Computed values

At the r2SCAN on HSE06 geometries level, the (O_i + O_i) complex in sapphire (alumina) (charge +2, spin 1, about C1 symmetry, nucleus: O with 1 O at 1.31 Å and 1 Al at 1.80 Å, part of the defect, 2.67 Å from the atom with the most spin) (remark: in a test radical the isotropic part was over 25% off the all-electron value) shows an isotropic ¹⁷O hyperfine coupling a of -21.9 MHz and an axial ¹⁷O hyperfine coupling b (A∥ = a + 2b) of -31.3 MHz.

At the HSE level, Ti on Zr's site in monoclinic ZrO2 in P21/c (charge +2, spin 1, about C1 symmetry, nucleus: O with 1 Ti at 2.17 Å, 2 Zr at 2.19 to 2.20 Å and 3 O at 2.38 to 2.48 Å, 2.47 Å from the atom with the most spin) (remark: a lower, rearranged state exists) shows an isotropic ¹⁷O hyperfine coupling a of -24.9 MHz, an axial ¹⁷O hyperfine coupling b (A∥ = a + 2b) of -56.5 MHz, a quadrupole coupling eQVzz/h of ¹⁷O of -12.6 MHz, a field-gradient asymmetry η of 0.05, a net spin on the atom (in its Voronoi cell) of 0.751 electrons and a net s spin on the atom (in its PAW sphere) of 0.012 electrons.